DFT results

Cu2NiAl (space group Fm-3m, cubic) / r²SCAN+rVV10 / frequency of the lowest Γ-point optical mode (negative values denote imaginary frequencies): 182.4 cm-1
TaSi3Ge4 (space group P-4m2, tetragonal) / GFN1-xTB (tight binding) / frequency of the lowest Γ-point optical mode (negative values denote imaginary frequencies): 22.31 cm-1
hexagonal boron nitride, strained +3.38% in shear between [1-100] and [11-20] / GFN1-xTB (tight binding) / frequency of the lowest Γ-point optical mode (negative values denote imaginary frequencies): 17.95 cm-1
Sr2NbTiO6 (space group P4/mmm, tetragonal) / MACE-MPA-0 (machine-learned potential) / frequency of the lowest Γ-point optical mode (negative values denote imaginary frequencies): -71.10 cm-1
HfRe2 (space group P63/mmc, hexagonal), under biaxial strain of -0.75% in the (0001) plane / DFT (PBEsol) / frequency of the lowest Γ-point optical mode (negative values denote imaginary frequencies): 74.86 cm-1
PtS (space group P42/mmc), +0.5% biaxial strain in the (100) plane / DFT (PBEsol) / frequency of the lowest Γ-point optical mode (negative values denote imaginary frequencies): 106.6 cm-1
InBeN (space group Cmce) / PET-MAD-S 1.6 (machine-learned potential) / frequency of the lowest Γ-point optical mode (negative values denote imaginary frequencies): 44.11 cm-1
Fe6PtPd5 (space group P4/mmm, tetragonal) / MACE-MPA-0 (machine-learned potential) / frequency of the lowest Γ-point optical mode (negative values denote imaginary frequencies): 41.50 cm-1
D022 tantalum trialuminide, -2% axial strain in the [001] direction / vdW-DF-C09 / frequency of the lowest Γ-point optical mode (negative values denote imaginary frequencies): 165.1 cm-1
AgAlO2 (space group P3m1), on the lattice of AgGaO2 / DFT-LDA / frequency of the lowest Γ-point optical mode (negative values denote imaginary frequencies): 55.70 cm-1
1T-NbTe2 (space group P-3m1) / optB86b-vdW / frequency of the lowest Γ-point optical mode (negative values denote imaginary frequencies): 108.5 cm-1
ScInN2 (space group R-3m, rhombohedral), under biaxial strain of +1.2% in the (0001) plane / PET-OMAD-S (machine-learned potential) / frequency of the lowest Γ-point optical mode (negative values denote imaginary frequencies): 143.3 cm-1
rutile TiO2 (space group P42/mnm), +4.5% uniaxial strain along [110], other dimensions held / DFT (PBEsol) / frequency of the lowest Γ-point optical mode (negative values denote imaginary frequencies): -233.5 cm-1 / ε∞ (isotropic average): 7.925 / long-wavelength refractive index n∞ averaged over polarisation directions: 2.815; vs experiment: unstrained TiO2 (rutile, P42/mnm): electronic permittivity = 7.37 (weighted mean over directions), refractive index = 2.71 (pigment)
ScLuAl2O6 (space group Pmma, orthorhombic) / SevenNet-0 (machine-learned potential) / frequency of the lowest Γ-point optical mode (negative values denote imaginary frequencies): -169.7 cm-1
cubic aluminum fluoride / DFT (PBE) / frequency of the lowest Γ-point optical mode (negative values denote imaginary frequencies): 216.6 cm-1 / ε∞ (isotropic average): 1.901 / long-wavelength refractive index n∞ averaged over polarisation directions: 1.379 / ne − no: 0.000; vs experiment: AlF3 (triclinic): refractive index = 1.38 (at 589 nm)
Pb2MgS2Se (space group P-3m1, trigonal) / PET-OMat-S (machine-learned potential) / frequency of the lowest Γ-point optical mode (negative values denote imaginary frequencies): 45.51 cm-1
GeSiN2O (space group Cc), +2% uniaxial strain along [010], other dimensions held / DFT (PBEsol) / frequency of the lowest Γ-point optical mode (negative values denote imaginary frequencies): 161.3 cm-1 / ε∞ (isotropic average): 3.702 / long-wavelength refractive index n∞ averaged over polarisation directions: 1.924
ScHf2Nb (space group Pmm2) / SevenNet-0 (machine-learned potential) (remark: doubtful: it relaxed to a cell whose proportions differ from the given one's by over 8%) / frequency of the lowest Γ-point optical mode (negative values denote imaginary frequencies): 43.40 cm-1
Cd2SeTe (space group R3m, rhombohedral) / optB88-vdW / frequency of the lowest Γ-point optical mode (negative values denote imaginary frequencies): 25.26 cm-1
ZrGeO4 (space group Cmmm) / DFT (PBE) / frequency of the lowest Γ-point optical mode (negative values denote imaginary frequencies): 131.8 cm-1 / ε∞ (isotropic average): 4.968 / long-wavelength refractive index n∞ averaged over polarisation directions: 2.229
LaRuSi (space group P4/nmm, tetragonal) / DFT (PBEsol) / frequency of the lowest Γ-point optical mode (negative values denote imaginary frequencies): 97.46 cm-1
NbMo3C2N2 (space group P3m1, trigonal) / PET-MAD-S 1.6 (machine-learned potential) / frequency of the lowest Γ-point optical mode (negative values denote imaginary frequencies): 103.6 cm-1
Cs2Pt3S2Se2 (space group Fmm2), -3% uniaxial strain along [100] / DFT (PBEsol) / frequency of the lowest Γ-point optical mode (negative values denote imaginary frequencies): 42.22 cm-1
1T-titanium disulfide (space group P-3m1, trigonal), under biaxial strain of +2% in the (0001) plane / GFN1-xTB (tight binding) (remark: doubtful: it relaxed to a cell whose proportions differ from the given one's by over 8%) / frequency of the lowest Γ-point optical mode (negative values denote imaginary frequencies): 210.4 cm-1
CdHg2Zn2Te5 (space group Imm2, orthorhombic), +1.5% axial strain in the [100] direction / Stillinger-Weber (force field) / frequency of the lowest Γ-point optical mode (negative values denote imaginary frequencies): 33.10 cm-1
ScBiAl2O6 (space group P-3m1, trigonal) / PET-OMat-S (machine-learned potential) / frequency of the lowest Γ-point optical mode (negative values denote imaginary frequencies): 75.96 cm-1
Sn4Se3S (space group Pm-3m, cubic), in the unit cell of Pb4Se3S / DFT (PBEsol) / frequency of the lowest Γ-point optical mode (negative values denote imaginary frequencies): -92.70 cm-1
Cr2AlSbSe6 (space group R3, rhombohedral) / MACE-MPA-0 (machine-learned potential) / frequency of the lowest Γ-point optical mode (negative values denote imaginary frequencies): 33.59 cm-1
InSbSeTe2, sheet / PET-MAD-S 1.6+D3(BJ) (machine-learned potential) / frequency of the lowest Γ-point optical mode (negative values denote imaginary frequencies): 12.75 cm-1
KCuWN2 (space group P-4m2, tetragonal) / PET-OMat-S (machine-learned potential) / frequency of the lowest Γ-point optical mode (negative values denote imaginary frequencies): 45.60 cm-1
B2NP (space group P3m1, trigonal) / DFT (PBE) / frequency of the lowest Γ-point optical mode (negative values denote imaginary frequencies): 274.8 cm-1
IrPt2NiSi4 (space group Pm, monoclinic) / MACE-MPA-0 (machine-learned potential) / frequency of the lowest Γ-point optical mode (negative values denote imaginary frequencies): 60.04 cm-1